First-principles data

[HSE06] rocksalt MgO, point defect Re(Mg), M_tot = 3 μ_B at q = +2, M_tot = 2 μ_B at q = +1 (remark: from an extrapolated curve; such barriers missed their lab check, and real ones can be far lower): classical thermal barrier for electron capture from the 1D configuration-coordinate model, starting charge state +2 = 0.67 eV
[r2SCAN] β-Ga2O3, V(Ga)–N(O) pair, mean bond lengths 1.84 Å to the 4 O neighbours of the Ga site and 1.87 Å to the 3 Ga neighbours of the O site, net magnetization 1 μB at charge +1 and 2 μB at charge 0, metastable configuration of charge +1 (remark: it has rearranged away from the named sites; the same atoms are lower as another defect; one charge is never the lowest (negative U); one vibration describes it poorly; the host also self-traps holes; such barriers missed their lab check, and real ones can be far lower): classical thermal barrier for hole capture from the 1D configuration-coordinate model, starting charge state 0 = 0.00 eV
[DD-r²SCAN] monoclinic HfO2 (space group P21/c), H(i)–Mg(Hf) pair, net spin moment: 1 μB for charge -2, 0 μB for charge -3, metastable defect configuration for charge -2 (remark: one charge is never the lowest (negative U); the pair isn't bound at some charges; one vibration describes it poorly; the carrier changes its orbital on the way; the host also self-traps holes; such barriers missed their lab check, and real ones can be far lower): classical thermal barrier for hole capture from the 1D configuration-coordinate model, starting charge state -3 = 1.71 eV, nonradiative hole capture barrier in the Marcus approximation, charge state -3 before capture = 0.12 eV
[DD-r²SCAN] 4H-SiC (space group P63mc), interstitial H next to interstitial O, net spin 1 μB at charge 0 and 0 μB at charge -1, in a metastable form at charge -1 (remark: one charge is never the lowest (negative U); such barriers missed their lab check, and real ones can be far lower): classical thermal barrier for electron capture from the 1D configuration-coordinate model, starting charge state 0 = 0.07 eV, Marcus barrier height for electron trapping at the defect with charge 0 = 0.07 eV
[HISS] zincblende Si0.5Ge0.5, V(Ge)–P(Ge) pair, chemically ordered alloy, total spin moment of 1 μ_B in the 0 charge state and 0 μ_B in the -1 charge state (remark: the same atoms are lower as another defect; it has rearranged away from the named sites; a lower electronic state was found; the carrier changes its orbital on the way; one vibration describes it poorly; such barriers missed their lab check, and real ones can be far lower): classical thermal barrier for electron capture from the 1D configuration-coordinate model, starting charge state 0 = 1.06 eV, Marcus barrier height for electron trapping at the defect with charge 0 = 0.02 eV, nonradiative hole capture barrier in the Marcus approximation, charge state -1 before capture = 0.16 eV
[HSE06] cubic BAs, point defect Sb(B), M_tot = 1 μ_B at q = +1, M_tot = 0 μ_B at q = 0 (remark: from an extrapolated curve; such barriers missed their lab check, and real ones can be far lower): classical thermal barrier for hole capture from the 1D configuration-coordinate model, starting charge state 0 = 2.25 eV
[DD-r²SCAN] tetragonal SrTiO3 (space group I4/mcm), point defect Pd(Ti), M_tot = 1 μ_B at q = -1, M_tot = 2 μ_B at q = -2 (remark: depends on the cell's size; may include a distortion of the host itself; from an extrapolated curve; such barriers missed their lab check, and real ones can be far lower): classical thermal barrier for electron capture from the 1D configuration-coordinate model, starting charge state -1 = 0.01 eV, classical thermal barrier for hole capture from the 1D configuration-coordinate model, starting charge state -2 = 0.38 eV
[HSE06] zincblende GaP, point defect Ga(i), M_tot = 0 μ_B at q = +1, M_tot = 1 μ_B at q = 0 (remark: one charge is never the lowest (negative U); one vibration describes it poorly; from an extrapolated curve; such barriers missed their lab check, and real ones can be far lower): classical thermal barrier for electron capture from the 1D configuration-coordinate model, starting charge state +1 = 0.24 eV, Marcus barrier height for electron trapping at the defect with charge +1 = 0.13 eV
[HISS] anatase TiO2 (space group I41/amd), Mn on Ti's site, net spin 2 μB at charge +1 and 3 μB at charge 0 (remark: the same atoms are lower as another defect; the spin is unsure; may be a broken-symmetry spin state; the host also self-traps holes; such barriers missed their lab check, and real ones can be far lower): classical thermal barrier for hole capture from the 1D configuration-coordinate model, starting charge state 0 = 0.01 eV, nonradiative hole capture barrier in the Marcus approximation, charge state 0 before capture = 0.01 eV
[HSE06] ordered Hf0.5Zr0.5O2 (space group Pc), point defect N(i), net spin moment: 1 μB for charge +2, 0 μB for charge +1, metastable defect configuration for charge +1 (remark: the host also self-traps holes; from an extrapolated curve; such barriers missed their lab check, and real ones can be far lower): classical thermal barrier for hole capture from the 1D configuration-coordinate model, starting charge state +1 = 0.00 eV
[HSE06] wurtzite GaN, N(i)–Ge(Ga) pair, M_tot = 2 μ_B at q = +2, M_tot = 1 μ_B at q = +1 (remark: the pair isn't bound at some charges; the carrier changes its orbital on the way; from an extrapolated curve; such barriers missed their lab check, and real ones can be far lower): classical thermal barrier for electron capture from the 1D configuration-coordinate model, starting charge state +2 = 0.38 eV
[DD-r²SCAN] beta-Si3N4 (space group P63/m), Hf(Si)–Ge(Si) pair, net spin moment: 1 μB for charge -1, 0 μB for charge -2, metastable defect configuration for charge -2 (remark: one charge is never the lowest (negative U); such barriers missed their lab check, and real ones can be far lower): classical thermal barrier for electron capture from the 1D configuration-coordinate model, starting charge state -1 = 0.00 eV, Marcus barrier height for electron trapping at the defect with charge -1 = 0.01 eV